DFT results

According to r2SCAN, C36 NbZn2 (P63/mmc) has a highest phonon energy of 40 meV.
According to PBEsol with spin–orbit coupling, B2 Ir1 La2 N2 Rh1 (P-4m2) has a highest phonon energy of 120 meV.
According to r2SCAN, Er2 Rh3 Si1 (R-3m) has a highest phonon energy of 47 meV.
According to r2SCAN, MoPt2-type WPt2 has a highest phonon energy of 24 meV.
At the r2SCAN level, Ga1 Rh3 Y2 (R-3m) shows a highest phonon energy of 35 meV.
At the r2SCAN level, WMo (Fd-3m) shows a highest phonon energy of 32 meV.
At the r2SCAN level, Mg1 Pd1 Sr1 (Pnma) shows a highest phonon energy of 29 meV.
According to PBEsol with spin–orbit coupling, Ge2 W1 (Pnma) has a highest phonon energy of 36 meV.
According to PBEsol with spin–orbit coupling, Ti1 W3 (Immm) has a highest phonon energy of 37 meV.
According to r2SCAN, Mg3PdAg2 (P4/mmm) has a highest phonon energy of 35 meV.
According to PBEsol with spin–orbit coupling, Au1 Ge2 Pt1 Sc2 (P3m1) has a highest phonon energy of 33 meV.
At the r2SCAN level, Cu1 Ni3 Si2 Sr2 (P3m1) shows a highest phonon energy of 47 meV.
At the r2SCAN level, Ga5 La1 Ni2 (Immm) shows a highest phonon energy of 41 meV.
According to PBEsol with spin–orbit coupling, Ti3TaAl2C2 (P3m1) has a highest phonon energy of 88 meV.
At the r2SCAN level, La3 N6 V2 (I4/mmm) shows a highest phonon energy of 96 meV.
At the r2SCAN level, B2 ScZn shows a highest phonon energy of 31 meV.